DFT results

At the DFT (PBEsol) level, AuCu2In (P3m1) shows a formation energy of 0.14 eV per atom.
According to DFT (r2SCAN), NiGa₂ (P3̄m1) has a formation energy of -0.11 eV per atom.
According to DFT (PBEsol), Li₈Se₃S (Pm3̄m) has a formation energy of -1.28 eV per atom.
According to DFT (PBEsol), HfTi₂CN₂ (P3̄m1) has a formation energy of -1.59 eV per atom.